[DFT (r2SCAN)] tetragonal ThPd2Ge2 (No. 139) (remark: metallic, and in good metals electrons carry most of the heat): κ_el at 300 K from the Wiedemann–Franz relation = 33 W/mK, B/G ratio = 2.86, longitudinal sound velocity = 4.44 km/s, speed of sound (transverse waves) = 2.17 km/s, average speed of sound = 2.44 km/s, Debye temperature θ_D = 272 K, minimum lattice contribution to the thermal conductivity = 0.69 W/mK
[r2SCAN+SOC] monoclinic Ca5P8 (No. 12): SOC-induced valence-band spin splitting = 0.00 meV, valence-band linear Rashba/Dresselhaus spin-splitting coefficient = 0.00 eV Å, spin splitting of the conduction band = 0.00 meV, conduction band spin splitting parameter α_c = 0.00 eV Å